Relaxed structures from a DFT study of interstitial Li at the Si core of the basal 30° Shockley partial in SiC (P63mc)

They can include metastable forms and reference structures, such as a clean host or a free molecule. Learned potentials proposed many of the starting structures, and made any amorphous part.

The defect in the dipole's cell (C448LiSi448, net moment 0.9 μB), relaxed in r2SCAN:
897
Lattice="19.1785 -20.1684 -0.681 18.2296 20.1684 0.7312 0 0 12.3107" pbc="T T T"
Si 11.868 0.265 0.045
Si 20.81 -2.201 0.127
C 15.396 -0.33 0.086
C 17.269 -17.957 0.192
Si 20.834 -17.332 0.194
C 20.888 -15.442 0.249
C 20.895 -5.355 0.238
Si 19.102 -4.731 0.227
C 19.049 -2.835 0.156
C 24.427 -2.804 0.178
Si 15.49 -2.219 0.192
Si 26.201 -2.143 0.175
C 15.553 -15.434 0.29
Si 19.115 -14.811 0.262
C 19.143 -12.914 0.295
C 24.503 -12.927 0.315
Si 15.588 -12.289 0.33
Si 20.927 -12.292 0.294
C 15.593 -10.403 0.327
C 20.932 -10.399 0.302
Si 17.37 -9.773 0.303
Si 22.713 -9.767 0.322
C 17.362 -7.879 0.284
C 22.705 -7.864 0.313
Si 15.582 -7.261 0.299
Si 20.916 -7.248 0.281
C 15.562 -5.375 0.271
C 26.278 -5.307 0.35
Si 13.781 -4.756 0.311
Si 24.47 -4.704 0.272
C 13.742 -2.862 0.275
Si 10.249 -2.317 0.336
C 13.808 -12.903 0.371
C 10.257 -10.389 0.43
C 26.288 -10.405 0.382
Si 12.038 -9.773 0.378
Si 28.071 -9.773 0.449
C 12.033 -7.891 0.357
Si 10.253 -7.284 0.418
Si 26.283 -7.221 0.386
C 10.249 -5.412 0.421
C 28.066 -7.859 0.474
Si 8.478 -4.783 0.495
Si 29.897 -4.705 0.54
C 8.486 -2.906 0.534
C 31.673 -5.353 0.596
C 29.937 -2.805 0.605
Si 4.997 -2.22 0.649
Si 8.665 0.249 0.59
C 3.219 -2.845 0.664
Si 31.756 -2.193 0.691
C 5.073 -0.327 0.746
C 31.872 -0.299 0.842
Si 3.324 0.314 0.774
Si 35.422 0.324 0.837
Si 30.14 0.346 0.917
C 3.425 2.203 0.871
Si 7.049 2.787 0.935
C 8.848 2.115 0.987
C 30.197 2.24 1.033
Si 33.742 2.847 0.965
C 7.091 4.685 0.995
Si 5.303 5.336 0.964
Si 7.112 7.857 1.04
Si 28.484 2.985 1.141
Si 10.697 5.295 1.121
Si 32.021 5.374 1.075
C 10.691 7.211 1.124
C 28.49 4.834 1.167
Si 26.71 5.426 1.243
C 26.709 7.3 1.235
Si 12.473 7.85 1.205
Si 28.49 7.908 1.177
C 12.465 9.752 1.215
Si 24.927 10.402 1.229
C 24.928 12.282 1.224
Si 12.474 12.919 1.247
C 24.997 2.252 1.316
C 12.498 4.683 1.257
C 23.181 4.753 1.324
Si 16.077 5.349 1.327
Si 21.403 5.374 1.343
C 16.053 7.245 1.283
C 21.384 7.265 1.31
Si 17.828 7.876 1.304
Si 23.154 7.899 1.286
C 17.819 9.764 1.292
C 23.15 9.777 1.267
Si 14.249 10.387 1.261
Si 19.597 10.399 1.292
C 14.254 12.289 1.281
C 19.604 12.292 1.299
Si 17.828 12.915 1.307
Si 23.158 12.91 1.27
C 17.853 14.804 1.338
C 23.174 14.792 1.3
Si 16.083 15.437 1.338
Si 21.41 15.432 1.336
Si 25.066 0.356 1.423
C 14.341 2.189 1.421
C 19.706 2.215 1.428
Si 12.523 2.785 1.352
Si 17.916 2.837 1.426
Si 23.22 2.868 1.372
C 17.866 4.726 1.358
C 16.132 17.332 1.399
Si 17.924 17.965 1.416
C 23.342 -0.3 1.525
Si 19.804 0.321 1.533
C 18.001 19.859 1.494
C 18.059 -0.322 1.574
Si 14.451 0.298 1.599
C 19.931 -17.959 1.718
Si 18.167 -17.328 1.739
C 16.393 -2.846 1.731
C 21.72 -2.826 1.689
Si 18.147 -2.211 1.684
Si 23.481 -2.186 1.672
C 12.663 -0.352 1.693
C 18.216 -15.439 1.795
Si 16.449 -14.807 1.828
Si 21.793 -14.817 1.798
C 21.821 -12.916 1.831
Si 18.254 -12.292 1.839
C 18.26 -10.402 1.841
Si 20.039 -9.77 1.838
C 14.695 -7.88 1.847
C 20.03 -7.872 1.823
Si 18.247 -7.254 1.816
C 18.225 -5.365 1.779
C 23.577 -5.341 1.812
Si 16.44 -4.74 1.792
Si 21.776 -4.723 1.771
C 27.2 -2.741 1.791
Si 12.828 -2.234 1.807
C 16.473 -12.913 1.86
Si 12.927 -12.274 1.919
Si 23.607 -12.297 1.852
C 12.928 -10.396 1.909
C 23.61 -10.397 1.868
Si 14.704 -9.771 1.869
Si 25.393 -9.765 1.912
C 25.387 -7.85 1.917
Si 12.913 -7.265 1.884
Si 23.594 -7.239 1.856
C 12.894 -5.379 1.867
Si 11.113 -4.757 1.944
Si 27.191 -4.675 1.89
C 11.067 -2.831 1.95
Si 9.365 -9.772 1.977
C 9.362 -7.897 1.963
Si 7.589 -7.274 2.022
Si 28.967 -7.232 2.031
C 7.597 -5.4 2.045
C 28.976 -5.323 2.048
Si 5.838 -4.748 2.104
Si 7.664 -2.257 2.116
Si 29.049 -2.172 2.141
Si 32.585 -4.726 2.158
C 5.875 -2.856 2.162
C 32.634 -2.828 2.227
Si 2.348 -2.207 2.214
C 7.826 -0.367 2.193
Si 34.435 -2.2 2.265
C 2.418 -0.313 2.291
Si 0.666 0.321 2.314
Si 6.023 0.289 2.274
Si 27.627 0.587 2.278
C 34.518 -0.307 2.365
Si 32.763 0.333 2.403
C 6.125 2.175 2.442
Si 4.343 2.82 2.427
C 29.243 -0.297 2.473
C 32.843 2.219 2.499
C 4.395 4.713 2.487
Si 9.78 2.727 2.616
Si 31.096 2.864 2.57
C 9.792 4.645 2.624
C 31.125 4.751 2.62
Si 8 5.307 2.558
C 8.009 7.221 2.585
C 27.614 2.378 2.706
Si 29.373 5.422 2.699
C 29.378 7.298 2.708
Si 9.793 7.846 2.652
C 9.788 9.754 2.678
Si 11.57 10.388 2.744
Si 25.848 2.929 2.824
C 25.825 4.796 2.8
Si 13.395 5.328 2.798
Si 24.052 5.401 2.846
C 13.376 7.23 2.76
C 24.043 7.284 2.823
Si 15.155 7.864 2.81
Si 20.493 7.885 2.847
Si 25.818 7.907 2.78
C 15.145 9.757 2.806
C 20.486 9.77 2.83
C 25.815 9.779 2.761
Si 16.926 10.393 2.828
Si 22.262 10.404 2.81
C 11.57 12.297 2.771
C 16.932 12.29 2.841
C 22.268 12.291 2.811
Si 15.154 12.913 2.829
Si 20.496 12.916 2.839
C 11.607 2.135 2.894
C 22.357 2.23 2.931
Si 15.238 2.824 2.949
C 15.192 4.713 2.867
C 20.527 4.736 2.894
Si 18.744 5.361 2.89
C 18.722 7.255 2.85
C 15.179 14.805 2.861
C 20.516 14.801 2.869
Si 18.75 15.436 2.887
C 18.794 17.329 2.944
C 26.054 -0.262 2.983
Si 22.44 0.337 3.043
C 17.038 2.206 2.974
Si 20.574 2.849 2.952
C 15.404 -0.334 3.13
C 20.699 -0.313 3.092
Si 17.148 0.311 3.087
C 19.049 -2.835 3.238
C 24.414 -2.806 3.248
Si 20.809 -2.2 3.21
Si 26.17 -2.185 3.209
C 17.269 -17.956 3.269
Si 20.836 -17.333 3.269
C 20.889 -15.442 3.327
Si 19.115 -14.811 3.339
C 15.563 -5.376 3.346
C 20.894 -5.355 3.319
Si 19.101 -4.73 3.307
Si 24.466 -4.71 3.348
C 13.743 -2.867 3.332
Si 15.49 -2.223 3.257
Si 11.791 0.255 3.294
C 15.553 -15.434 3.367
C 13.808 -12.903 3.448
C 19.143 -12.914 3.373
C 24.501 -12.924 3.393
Si 15.588 -12.289 3.406
Si 20.927 -12.293 3.371
C 15.593 -10.403 3.402
C 20.932 -10.399 3.38
Si 17.37 -9.773 3.38
Si 22.713 -9.767 3.4
C 12.033 -7.892 3.434
C 17.362 -7.879 3.36
C 22.705 -7.864 3.393
Si 15.582 -7.262 3.376
Si 20.916 -7.248 3.36
C 26.28 -5.299 3.428
Si 13.782 -4.758 3.384
C 10.257 -10.388 3.508
C 26.288 -10.404 3.461
Si 12.038 -9.773 3.454
Si 28.071 -9.773 3.527
Si 10.253 -7.285 3.486
Si 26.284 -7.219 3.465
C 10.248 -5.415 3.492
C 28.067 -7.857 3.552
Si 8.476 -4.789 3.584
Si 29.901 -4.713 3.621
C 8.474 -2.916 3.645
Si 10.228 -2.315 3.597
C 31.675 -5.356 3.674
C 3.219 -2.844 3.736
C 29.945 -2.813 3.693
Si 4.999 -2.219 3.718
Si 31.76 -2.19 3.773
C 5.082 -0.326 3.789
Si 3.328 0.314 3.831
Si 8.592 0.263 3.839
C 31.855 -0.297 3.936
Si 35.423 0.325 3.915
C 3.428 2.202 3.945
Si 30.113 0.363 4.012
Si 7.035 2.802 4.02
Si 33.742 2.847 4.041
Si 5.299 5.341 4.042
C 8.812 2.139 4.083
C 30.202 2.241 4.116
C 7.083 4.695 4.074
Si 7.111 7.857 4.118
C 10.218 -0.506 4.158
Si 28.478 2.935 4.234
C 28.484 4.804 4.249
Si 10.699 5.295 4.195
Si 32.022 5.375 4.152
C 10.692 7.211 4.2
C 12.504 4.688 4.328
Si 26.713 5.42 4.322
C 26.71 7.297 4.313
Si 12.473 7.85 4.283
Si 28.489 7.91 4.254
C 12.466 9.751 4.293
C 23.15 9.778 4.344
Si 14.25 10.387 4.338
Si 24.927 10.403 4.306
C 24.929 12.283 4.3
Si 12.475 12.917 4.324
Si 23.159 12.911 4.345
Li 27.478 -0.666 4.383
C 24.999 2.267 4.391
Si 12.536 2.795 4.423
Si 23.22 2.873 4.448
C 17.864 4.724 4.437
C 23.181 4.756 4.401
Si 16.075 5.347 4.405
Si 21.403 5.376 4.421
C 16.053 7.244 4.361
C 21.384 7.266 4.388
Si 17.828 7.875 4.382
Si 23.154 7.9 4.363
C 17.819 9.764 4.37
Si 19.597 10.399 4.37
C 14.254 12.288 4.358
C 19.604 12.292 4.377
Si 17.829 12.915 4.385
C 17.853 14.803 4.416
C 23.174 14.793 4.373
Si 16.083 15.437 4.415
Si 21.41 15.433 4.411
Si 25.088 0.387 4.495
C 14.358 2.191 4.493
C 19.704 2.215 4.506
Si 17.914 2.836 4.505
C 16.133 17.332 4.476
Si 17.924 17.965 4.493
C 23.361 -0.292 4.587
Si 19.795 0.321 4.613
C 18.001 19.859 4.572
C 12.848 -0.367 4.75
C 18.042 -0.32 4.654
Si 14.536 0.297 4.661
C 19.933 -17.96 4.796
Si 18.168 -17.329 4.816
Si 21.779 -4.72 4.85
C 16.383 -2.843 4.81
C 21.731 -2.821 4.768
Si 18.141 -2.209 4.763
Si 23.496 -2.178 4.761
C 18.217 -15.439 4.873
Si 16.448 -14.807 4.906
Si 21.79 -14.813 4.876
C 16.473 -12.912 4.938
C 21.819 -12.914 4.909
Si 18.254 -12.292 4.916
Si 23.607 -12.297 4.93
C 18.26 -10.401 4.919
C 23.61 -10.396 4.946
Si 14.708 -9.777 4.946
Si 20.038 -9.77 4.916
C 14.706 -7.893 4.925
C 20.029 -7.872 4.901
Si 18.245 -7.254 4.894
Si 23.595 -7.237 4.935
C 12.928 -5.418 4.944
C 18.222 -5.364 4.857
C 23.58 -5.338 4.892
Si 16.435 -4.738 4.87
C 27.201 -2.72 4.882
Si 12.873 -2.261 4.88
Si 12.928 -12.273 4.996
C 12.929 -10.395 4.987
Si 25.394 -9.764 4.99
C 9.365 -7.889 5.041
C 25.388 -7.848 4.995
Si 12.93 -7.286 4.961
Si 11.153 -4.837 5.018
Si 27.191 -4.665 4.973
C 11.167 -3.008 5.019
Si 9.366 -9.768 5.055
Si 7.588 -7.276 5.102
Si 28.966 -7.232 5.11
C 7.59 -5.404 5.125
C 28.975 -5.321 5.128
Si 5.828 -4.754 5.183
Si 32.587 -4.728 5.236
C 5.843 -2.869 5.241
Si 7.601 -2.25 5.197
C 32.638 -2.831 5.305
Si 2.354 -2.207 5.292
Si 29.083 -2.2 5.253
Si 34.438 -2.2 5.342
C 7.614 -0.357 5.293
C 2.437 -0.313 5.367
C 34.525 -0.307 5.44
Si 0.674 0.32 5.391
Si 5.927 0.305 5.366
C 29.144 -0.267 5.531
Si 32.776 0.335 5.473
C 6.101 2.189 5.522
Si 4.332 2.831 5.507
C 32.847 2.221 5.576
Si 31.1 2.869 5.648
C 4.389 4.721 5.565
Si 8.002 5.308 5.635
Si 9.798 2.74 5.684
C 9.798 4.653 5.701
C 31.126 4.753 5.697
C 8.009 7.221 5.663
Si 9.793 7.846 5.73
C 27.594 2.397 5.797
Si 29.375 5.425 5.768
C 13.375 7.228 5.839
C 29.379 7.299 5.782
C 9.788 9.754 5.756
C 25.816 9.781 5.838
Si 11.57 10.388 5.822
C 11.57 12.298 5.848
C 10.244 -0.515 5.898
Si 25.835 2.941 5.906
C 15.19 4.712 5.947
C 25.82 4.804 5.881
Si 13.393 5.324 5.879
Si 24.049 5.406 5.925
C 18.722 7.255 5.928
C 24.042 7.287 5.9
Si 15.154 7.863 5.888
Si 20.494 7.886 5.925
Si 25.818 7.908 5.857
C 15.145 9.757 5.884
C 20.487 9.771 5.908
Si 16.926 10.393 5.906
Si 22.263 10.405 5.888
C 16.933 12.289 5.919
C 22.269 12.292 5.889
Si 15.155 12.912 5.907
Si 20.496 12.916 5.916
C 15.18 14.804 5.939
C 20.518 14.802 5.947
C 25.984 -0.274 6.033
C 11.638 2.154 5.953
C 22.361 2.23 6.007
Si 15.234 2.823 6.029
Si 20.576 2.849 6.03
C 20.528 4.736 5.971
Si 18.745 5.361 5.967
Si 18.751 15.437 5.964
C 18.798 17.33 6.022
Si 22.453 0.338 6.115
C 17.035 2.206 6.056
C 15.395 -0.33 6.241
C 20.708 -0.311 6.165
Si 11.868 0.265 6.2
Si 17.144 0.312 6.185
C 17.269 -17.957 6.347
Si 20.834 -17.332 6.349
C 19.051 -2.834 6.313
C 24.435 -2.797 6.333
Si 15.49 -2.219 6.348
Si 20.814 -2.2 6.287
Si 27.603 0.623 6.259
C 15.553 -15.434 6.445
C 20.888 -15.442 6.404
Si 19.114 -14.811 6.417
Si 20.927 -12.292 6.449
C 17.362 -7.879 6.439
Si 20.917 -7.247 6.438
C 15.562 -5.375 6.426
C 20.896 -5.354 6.396
Si 19.103 -4.73 6.383
Si 24.473 -4.7 6.429
C 13.742 -2.862 6.431
Si 26.21 -2.146 6.361
C 13.808 -12.902 6.526
C 19.143 -12.913 6.45
C 24.503 -12.927 6.471
Si 15.588 -12.289 6.485
C 15.593 -10.403 6.483
C 20.933 -10.398 6.458
C 26.289 -10.404 6.538
Si 12.038 -9.773 6.534
Si 17.37 -9.773 6.459
Si 22.713 -9.766 6.478
C 12.033 -7.891 6.512
C 22.705 -7.862 6.471
Si 15.582 -7.261 6.454
Si 26.285 -7.215 6.543
C 26.283 -5.295 6.506
Si 13.781 -4.755 6.467
Si 10.249 -2.317 6.491
C 10.258 -10.388 6.585
Si 28.071 -9.772 6.605
C 28.067 -7.857 6.63
Si 10.253 -7.284 6.573
C 10.249 -5.412 6.577
Si 8.478 -4.783 6.651
Si 29.903 -4.716 6.705
C 8.486 -2.906 6.69
Si 8.665 0.249 6.745
C 31.677 -5.356 6.752
C 3.219 -2.845 6.819
C 29.957 -2.816 6.782
Si 4.997 -2.22 6.804
Si 31.77 -2.193 6.852
C 5.072 -0.327 6.901
Si 3.324 0.314 6.929
C 31.876 -0.299 6.994
Si 35.422 0.325 6.992
C 3.425 2.203 7.026
Si 30.149 0.352 7.084
C 8.848 2.115 7.142
Si 7.049 2.787 7.09
Si 33.742 2.847 7.12
Si 5.303 5.336 7.119
C 30.2 2.245 7.189
C 7.091 4.685 7.15
Si 32.021 5.375 7.231
Si 7.112 7.857 7.196
Si 28.49 2.996 7.316
C 28.492 4.841 7.328
Si 10.697 5.295 7.276
C 10.691 7.211 7.279
Si 28.49 7.908 7.332
C 12.498 4.683 7.412
Si 26.71 5.428 7.401
C 16.053 7.245 7.439
C 26.709 7.302 7.391
Si 12.473 7.85 7.361
Si 23.154 7.899 7.442
C 12.466 9.752 7.37
C 17.819 9.764 7.447
C 23.15 9.778 7.422
Si 14.25 10.387 7.416
Si 19.597 10.399 7.448
Si 24.927 10.402 7.385
C 14.255 12.288 7.436
C 24.928 12.282 7.379
Si 12.476 12.916 7.403
Si 23.158 12.91 7.425
C 25.001 2.254 7.473
Si 12.523 2.785 7.507
Si 23.222 2.868 7.529
C 17.866 4.726 7.514
C 23.182 4.754 7.479
Si 16.077 5.349 7.482
Si 21.403 5.374 7.499
C 21.384 7.265 7.466
Si 17.828 7.876 7.46
C 19.604 12.292 7.454
Si 17.829 12.915 7.463
C 17.853 14.803 7.494
C 23.174 14.792 7.455
Si 16.083 15.437 7.493
Si 21.41 15.432 7.491
Si 25.079 0.358 7.592
C 14.341 2.189 7.576
C 19.706 2.216 7.583
Si 17.916 2.837 7.581
C 16.132 17.332 7.555
Si 17.924 17.965 7.571
C 18.001 19.859 7.648
C 18.059 -0.322 7.729
C 23.351 -0.297 7.677
Si 19.804 0.321 7.689
C 21.731 -2.822 7.847
Si 18.148 -2.21 7.84
Si 23.499 -2.182 7.842
C 12.663 -0.352 7.848
Si 14.451 0.298 7.754
C 19.93 -17.959 7.874
Si 18.167 -17.328 7.894
C 18.225 -5.365 7.934
Si 16.44 -4.74 7.947
Si 21.78 -4.72 7.928
C 16.393 -2.846 7.886
C 18.216 -15.439 7.95
Si 16.449 -14.807 7.983
Si 21.793 -14.817 7.953
C 16.473 -12.913 8.016
C 21.821 -12.916 7.986
Si 18.254 -12.292 7.994
Si 23.607 -12.297 8.007
C 18.261 -10.402 7.996
C 23.611 -10.397 8.023
Si 14.704 -9.771 8.024
Si 20.039 -9.77 7.994
C 14.695 -7.88 8.002
C 20.03 -7.872 7.978
Si 12.913 -7.265 8.039
Si 18.247 -7.254 7.971
Si 23.596 -7.233 8.013
C 12.894 -5.379 8.022
C 23.582 -5.334 7.969
C 27.21 -2.722 7.967
Si 12.827 -2.234 7.962
Si 12.928 -12.273 8.075
C 12.929 -10.395 8.065
Si 9.365 -9.772 8.132
Si 25.394 -9.763 8.067
C 9.362 -7.897 8.118
C 25.388 -7.847 8.071
Si 11.113 -4.757 8.099
Si 27.193 -4.661 8.056
C 11.067 -2.831 8.105
Si 7.589 -7.274 8.178
Si 28.966 -7.231 8.189
C 7.597 -5.4 8.2
C 28.976 -5.323 8.207
Si 5.838 -4.748 8.26
Si 32.586 -4.726 8.316
C 5.875 -2.856 8.317
Si 7.664 -2.257 8.271
Si 29.055 -2.16 8.311
C 7.826 -0.367 8.348
C 32.637 -2.828 8.387
Si 2.347 -2.207 8.369
Si 34.437 -2.2 8.423
C 2.418 -0.313 8.446
Si 6.023 0.289 8.43
C 34.52 -0.307 8.52
Si 0.666 0.321 8.469
C 29.273 -0.294 8.623
Si 32.766 0.334 8.562
Si 27.639 0.562 8.565
C 6.125 2.175 8.597
Si 4.343 2.82 8.582
C 4.395 4.713 8.642
C 32.845 2.22 8.654
Si 31.099 2.866 8.73
Si 8 5.307 8.713
C 8.009 7.221 8.74
Si 9.78 2.727 8.772
C 9.792 4.645 8.779
C 31.126 4.753 8.776
Si 9.793 7.846 8.808
C 9.788 9.754 8.833
C 27.621 2.383 8.877
Si 29.376 5.428 8.858
C 13.376 7.23 8.915
C 29.379 7.302 8.864
Si 25.818 7.907 8.936
C 25.815 9.779 8.916
Si 11.57 10.388 8.9
C 11.57 12.297 8.926
C 11.607 2.135 9.049
Si 25.85 2.926 8.987
C 15.192 4.713 9.022
C 20.527 4.736 9.049
C 25.826 4.795 8.957
Si 13.395 5.328 8.954
Si 18.744 5.361 9.045
Si 24.053 5.4 9.003
C 18.722 7.255 9.006
C 24.043 7.284 8.978
Si 15.155 7.864 8.966
Si 20.494 7.885 9.002
C 15.145 9.757 8.961
C 20.486 9.77 8.985
Si 16.926 10.393 8.984
Si 22.262 10.404 8.966
C 16.933 12.29 8.997
C 22.268 12.291 8.967
Si 15.154 12.913 8.985
Si 20.496 12.916 8.994
C 15.18 14.805 9.017
C 20.516 14.801 9.025
Si 18.75 15.436 9.042
C 26.051 -0.249 9.149
C 17.038 2.206 9.129
C 22.356 2.23 9.085
Si 15.238 2.824 9.104
Si 20.575 2.849 9.107
C 18.794 17.329 9.1
C 20.701 -0.312 9.245
Si 17.148 0.311 9.242
Si 22.444 0.337 9.198
C 15.404 -0.334 9.285
C 17.27 -17.957 9.424
Si 20.836 -17.333 9.425
C 19.05 -2.834 9.392
C 24.448 -2.788 9.411
Si 15.49 -2.223 9.412
Si 20.812 -2.2 9.365
Si 26.234 -2.123 9.433
Si 11.791 0.255 9.449
C 15.554 -15.434 9.522
C 20.889 -15.442 9.482
Si 19.115 -14.811 9.494
C 19.143 -12.914 9.528
C 24.501 -12.924 9.548
Si 20.927 -12.292 9.526
C 20.933 -10.399 9.535
Si 17.37 -9.773 9.535
C 17.362 -7.879 9.515
C 22.705 -7.863 9.547
Si 15.582 -7.261 9.531
Si 20.917 -7.247 9.515
C 15.563 -5.376 9.501
C 20.895 -5.354 9.473
Si 13.782 -4.758 9.539
Si 19.102 -4.73 9.462
Si 24.478 -4.694 9.506
C 13.742 -2.867 9.487
C 13.809 -12.902 9.604
Si 15.589 -12.289 9.562
C 15.593 -10.403 9.557
C 26.288 -10.404 9.615
Si 12.038 -9.773 9.61
Si 22.713 -9.767 9.555
C 12.033 -7.891 9.59
Si 10.253 -7.285 9.642
Si 26.285 -7.217 9.62
C 10.248 -5.415 9.647
C 26.282 -5.302 9.584
C 10.257 -10.386 9.664
Si 28.071 -9.773 9.682
C 28.066 -7.858 9.708
Si 8.476 -4.789 9.739
C 31.673 -5.353 9.83
Si 29.897 -4.706 9.782
C 8.474 -2.916 9.8
Si 10.228 -2.315 9.752
C 3.219 -2.844 9.891
C 29.937 -2.808 9.852
Si 4.999 -2.219 9.873
Si 31.753 -2.188 9.933
C 5.081 -0.326 9.945
Si 3.327 0.314 9.987
Si 8.592 0.263 9.994
C 31.862 -0.295 10.092
Si 35.423 0.325 10.071
C 3.427 2.202 10.101
Si 30.114 0.357 10.169
C 8.812 2.139 10.238
Si 7.035 2.802 10.175
Si 33.743 2.847 10.197
C 7.083 4.695 10.229
Si 5.299 5.341 10.197
C 10.218 -0.506 10.313
C 30.205 2.243 10.272
Si 32.023 5.375 10.309
Si 7.111 7.857 10.273
Si 28.483 2.944 10.394
C 28.488 4.812 10.406
Si 10.699 5.295 10.35
C 10.692 7.211 10.355
Si 12.473 7.85 10.438
Si 28.49 7.911 10.411
C 12.466 9.751 10.448
C 24.995 2.262 10.547
C 12.504 4.688 10.484
Si 26.714 5.421 10.478
C 16.053 7.244 10.517
C 21.384 7.265 10.543
C 26.71 7.298 10.468
Si 17.828 7.875 10.538
Si 23.154 7.899 10.519
C 17.818 9.764 10.525
C 23.15 9.778 10.499
Si 14.25 10.387 10.494
Si 19.597 10.399 10.526
Si 24.927 10.403 10.462
C 14.254 12.289 10.514
C 19.604 12.292 10.533
C 24.929 12.283 10.456
Si 12.474 12.919 10.48
Si 17.828 12.915 10.541
Si 23.159 12.911 10.501
C 23.174 14.793 10.528
C 14.358 2.191 10.648
Si 12.536 2.795 10.578
Si 23.221 2.87 10.603
C 17.864 4.724 10.592
C 23.181 4.755 10.556
Si 16.075 5.347 10.56
Si 21.403 5.375 10.576
C 17.853 14.803 10.572
Si 16.083 15.437 10.572
Si 21.41 15.433 10.566
C 16.133 17.332 10.633
Si 17.924 17.965 10.65
C 23.358 -0.291 10.74
Si 25.1 0.372 10.652
C 19.704 2.215 10.661
Si 17.914 2.835 10.66
C 18.001 19.859 10.728
C 18.042 -0.321 10.809
Si 14.536 0.297 10.816
Si 19.795 0.321 10.767
C 21.731 -2.821 10.921
Si 18.14 -2.21 10.917
Si 23.499 -2.176 10.91
C 12.848 -0.367 10.905
C 19.933 -17.96 10.951
Si 18.168 -17.329 10.972
C 18.217 -15.439 11.028
Si 21.79 -14.814 11.031
Si 18.245 -7.254 11.048
C 18.221 -5.364 11.012
C 23.581 -5.337 11.043
Si 16.435 -4.738 11.025
Si 21.781 -4.719 11.003
C 16.382 -2.843 10.965
C 27.198 -2.736 11.042
Si 12.873 -2.261 11.036
Si 16.449 -14.807 11.062
C 16.473 -12.912 11.094
C 21.819 -12.914 11.064
Si 18.254 -12.292 11.072
Si 23.607 -12.297 11.085
C 12.93 -10.395 11.142
C 18.26 -10.401 11.074
C 23.61 -10.397 11.101
Si 14.709 -9.777 11.102
Si 20.038 -9.77 11.071
Si 25.393 -9.765 11.144
C 14.706 -7.893 11.08
C 20.029 -7.872 11.055
C 25.387 -7.85 11.148
Si 12.93 -7.285 11.117
Si 23.596 -7.235 11.088
C 12.928 -5.418 11.1
Si 27.189 -4.665 11.131
Si 12.928 -12.272 11.152
Si 9.366 -9.768 11.211
C 9.365 -7.889 11.197
Si 11.153 -4.837 11.173
C 11.167 -3.008 11.175
Si 7.588 -7.276 11.257
Si 28.966 -7.231 11.265
C 7.59 -5.404 11.28
C 28.973 -5.325 11.283
Si 5.828 -4.754 11.338
Si 32.585 -4.726 11.392
C 5.843 -2.869 11.397
Si 2.355 -2.207 11.447
Si 7.601 -2.25 11.353
Si 29.023 -2.152 11.378
C 7.614 -0.357 11.449
C 32.636 -2.83 11.46
Si 34.436 -2.2 11.499
C 2.437 -0.313 11.523
Si 0.674 0.32 11.547
Si 5.927 0.305 11.521
C 34.525 -0.307 11.597
Si 32.776 0.334 11.63
C 29.16 -0.266 11.673
C 6.101 2.189 11.677
C 32.848 2.22 11.732
Si 4.332 2.831 11.662
C 4.389 4.721 11.72
Si 9.798 2.74 11.839
Si 31.101 2.866 11.803
Si 8.002 5.308 11.79
C 8.009 7.221 11.818
C 27.59 2.38 11.934
C 9.798 4.653 11.856
C 31.127 4.753 11.853
Si 29.377 5.427 11.924
C 29.38 7.301 11.938
Si 9.793 7.846 11.885
C 9.788 9.753 11.911
C 25.82 4.8 12.036
Si 13.393 5.324 12.035
C 13.375 7.228 11.994
Si 15.154 7.864 12.044
Si 25.818 7.908 12.012
C 15.144 9.757 12.039
C 25.816 9.781 11.993
Si 11.57 10.389 11.977
Si 22.263 10.404 12.043
C 11.569 12.297 12.004
C 22.269 12.292 12.044
C 10.244 -0.515 12.053
C 11.638 2.154 12.108
Si 25.836 2.935 12.055
C 15.19 4.712 12.103
C 20.528 4.736 12.127
Si 18.745 5.361 12.123
Si 24.05 5.404 12.08
C 18.722 7.255 12.083
C 24.042 7.286 12.056
Si 20.494 7.885 12.08
C 20.487 9.771 12.063
Si 16.926 10.393 12.062
C 16.932 12.289 12.075
Si 15.154 12.913 12.063
Si 20.496 12.916 12.072
C 15.179 14.805 12.094
C 20.518 14.802 12.102
Si 18.751 15.437 12.12
C 25.945 -0.288 12.194
C 17.036 2.206 12.212
C 22.358 2.23 12.163
Si 15.235 2.822 12.185
Si 20.576 2.849 12.185
C 18.798 17.33 12.178
C 20.705 -0.312 12.319
Si 17.144 0.311 12.34
Si 22.451 0.337 12.265
Si 27.588 0.56 12.262
